compound & case & theory & remark & C 1s binding energy (referenced to the vacuum level of the adsorbate-free surface, calibrated to one measured line) [eV] \\
\hline
(101) surface of α-cristobalite SiO2 with a single-silanol density of 4.9 nm⁻² & C atom (in C6H16HfN2O; bonded to 3 H and N; one of 2 alike) of the adsorbed product of the step O-Hf(NEtMe)3* + O → O-HfO(NEtMe)2* + NEtMe (earlier: Hf(NEtMe)4 binds at O-H and loses NEtMe as HNEtMe), adsorbate coverage of 0.61 per nm² & r²SCAN ΔSCF on r²SCAN+rVV10 geometries & its lab check passed, but had no case like this; the product may have lower forms & 291.29 \\
hydroxylated monoclinic HfO2(-111), with 2.3 terminal OH and 2.3 bridging OH per nm² & C atom (in a molecule with no bond to the surface; bonded to H, 2 C and Ru; one of 8 alike) of intact adsorbed Ru(EtCp)2, coverage 0.76 per nm² & HSE06 ΔSCF on r²SCAN+rVV10 geometries & its lab check passed, but had no case like this & 289.62 \\
amorphous Si3N4 with 4.3 F and 4.3 NH per nm² & C atom (in C2H3O2; bonded to 3 H and C) of reacted acetic acid (split into C2H3O2 (on Si) and H (on N)), coverage 0.86 per nm² & HSE06 ΔSCF on r²SCAN+rVV10 geometries & its lab check passed, but had no case like this; one small patch, and a learned potential made the glass; the surface is metastable, as it has a lower form; other products may be lower & 290.72 \\
hydroxylated α-Al2O3(0001) slab carrying 15.3 bridging OH groups per square nanometer of surface & C atom (in a molecule with no bond to the surface; bonded to 2 H, N and C) of intact adsorbed (3-aminopropyl)triethoxysilane, adsorbate coverage of 0.73 per nm² & HSE06 ΔSCF on r²SCAN+rVV10 geometries & its lab check passed, but had no case like this & 290.72 \\